DFT results

Q: What does r²SCAN give for RbLi2Re3O12 (rubidium lithium rhenium oxide) (R-3)?
A: The density is 4.61 g/cm³, the energy above competing phases is 28 meV/atom and the cohesive energy is 5.35 eV/atom.

Task: estimate the r²SCAN result for BaCu3Te3 (barium copper telluride) (P4/nmm).
Answer: density 6.73 g/cm³, cohesive energy 3.47 eV/atom and states at Fermi level 0.092 per eV per atom

Q: What does r²SCAN+rVV10 give for NaLiCl2 (sodium lithium chloride) (I4_1/amd)?
A: The density is 2.19 g/cm³, the energy above competing phases is 21 meV/atom and the cohesive energy is 3.46 eV/atom.

Q: What does GGA-PBEsol give for Ti2Nb2Tc (C2/m)?
A: The density is 7.78 g/cm³ and the states at Fermi level is 1.16 per eV per atom.

Q: What does r²SCAN give for the Zr-Ga compound ZrGa2 (Cmmm)?
A: The density is 7.20 g/cm³, the energy above competing phases is 26 meV/atom, the cohesive energy is 4.40 eV/atom and the states at Fermi level is 0.29 per eV per atom.

Q: What does r²SCAN give for the Nb-Mo-Os compound Nb2MoOs (Fm-3m)?
A: The density is 12.03 g/cm³, the energy above competing phases is -82 meV/atom, the cohesive energy is 6.97 eV/atom and the states at Fermi level is 0.33 per eV per atom.

Q: What does r²SCAN+rVV10 give for TiOF2 (P4mm)?
A: The density is 2.99 g/cm³, the energy above competing phases is 89 meV/atom and the cohesive energy is 5.88 eV/atom.
When TiOF2 (cubic, Pm-3m) is measured, the density is 3.09 g/cm³ (X-ray diffraction).

Q: What does r²SCAN give for La3AlS6 (lanthanum aluminum sulfide) (Pnn2)?
A: The density is 4.50 g/cm³, the energy above competing phases is 33 meV/atom and the cohesive energy is 5.51 eV/atom.

Task: estimate the r²SCAN result for LaInSiS4 (Pna2_1).
Answer: density 3.62 g/cm³ and cohesive energy 4.61 eV/atom

Task: estimate the r²SCAN+rVV10 result for InPS4 (I-4).
Answer: density 3.16 g/cm³, energy above competing phases 1 meV/atom and cohesive energy 3.57 eV/atom
When it is measured, the density is 3.16 g/cm³ (tetragonal).

Q: What does r²SCAN give for LuReB2 (lutetium rhenium boride) (Pnma)?
A: The density is 13.17 g/cm³, the energy above competing phases is -10 meV/atom, the cohesive energy is 6.72 eV/atom and the states at Fermi level is 0.11 per eV per atom.

Q: What does r²SCAN give for LiRuGa2 (Fm-3m)?
A: The density is 7.59 g/cm³, the energy above competing phases is 51 meV/atom, the cohesive energy is 3.74 eV/atom and the states at Fermi level is 0.40 per eV per atom.